{"formula": "C4H6Mn2O6(010) surface", "sg": "P21/c, monoclinic", "case": "terminated by O (out of H2O) over 2 H (out of H2O), O, C, Mn, C, HO, HO, C, Mn, C, O, H2O, H2O and O, from the bulk band edges", "xc": "HSE06", "ionization potential (IP) [eV]": 5.54}
{"formula": "HfVO4", "sg": "C2/m", "case": "(010) surface, ending in HfVO4 over HfVO4, from the bulk band edges", "xc": "HSE06", "conduction band minimum below the vacuum level [eV]": 3.62}
{"formula": "AlGa7P8", "sg": "F-43m, cubic", "case": "Cr_Ga defect, site 4a at 0 0 0", "xc": "r²SCAN with HSE06 band edges", "no-phonon line energy for hole trapping by the defect in charge state -1 [eV]": 1.33, "relaxation energy E_rel (hole capture, initial charge -1) [eV]": 0.12, "average phonon energy for hole capture in charge state -1 [meV]": 32, "S (Huang–Rhys, lower bound) for h⁺ capture at q = -1": 3.8, "classical barrier for nonradiative hole capture in charge state -1 [eV]": 2.96, "PL band maximum ħω_max for radiative capture of a VBM hole in charge state -1 [eV]": 1.20}
{"formula": "BiSbTe3", "sg": "R3m", "case": "Bi vacancy", "xc": "HSE06", "(-3/+1) CTL above the VBM [eV]": 0.13, "(-3/+1) CTL below the CBM [eV]": 0.51}
{"formula": "Ge7Si25", "sg": "P1, triclinic", "case": "V_Ge defect, site 1a at 1.0 0.99 0.25", "xc": "HSE06", "(-1/0) CTL above the VBM [eV]": 0.67, "(-1/0) CTL below the CBM [eV]": 0.40, "(-2/-1) CTL above the VBM [eV]": 0.92, "(-2/-1) CTL below the CBM [eV]": 0.14}
{"formula": "C20H12FeN8Pd(110) surface", "sg": "P-1, triclinic", "case": "terminated by N (out of C2HN) over H, H, C2H (out of C2HN) and C", "xc": "r²SCAN+rVV10", "bulk CBM minus lowest unoccupied surface-state energy [eV]": 0.18, "direction-averaged surface stress (tensile positive) [N/m]": 0.1}
{"formula": "AsCo6MgP3(011) surface", "sg": "Amm2, orthorhombic", "case": "terminated by Mg over 2 Co", "xc": "r2SCAN", "electron work function [eV]": 3.79}
{"formula": "zircon-type O4SiZr", "case": "migration of the Ni interstitial, net charge 0", "xc": "r2SCAN", "remark": "this method missed its lab check", "diffusion barrier along [0 0 1] [eV]": 0.04}
{"formula": "hexagonal Si2Y", "case": "dilute In solute", "xc": "r2SCAN", "remark": "it replaces Si", "dissolution enthalpy under solute-saturated conditions [eV]": 0.58, "volume change of the host lattice [Å³ per solute atom]": 14.0, "binding energy Eb of the most strongly bound adjacent solute–vacancy pair [eV]": 0.49}
{"formula": "Ag2AlGaSe4", "sg": "I-4, tetragonal", "case": "H_i defect", "xc": "HSE06", "(-1/+1) CTL above the VBM [eV]": 1.44, "(-1/+1) CTL below the CBM [eV]": 0.44}
{"formula": "monoclinic O3RbTa", "case": "Ti_Ta defect, site 4h at 0 0.19 0.5", "xc": "r²SCAN with HSE06 band edges", "(-1/0) CTL above the VBM [eV]": 1.29, "(-1/0) CTL below the CBM [eV]": 3.84, "(-2/-1) CTL above the VBM [eV]": 4.78, "(-2/-1) CTL below the CBM [eV]": 0.35}
{"formula": "Al3GaN4", "sg": "Pmn21, orthorhombic", "case": "N_i defect, in the growth that favours it most", "xc": "r²SCAN with HSE06 band edges", "defect formation energy at mid-gap [eV]": 5.80}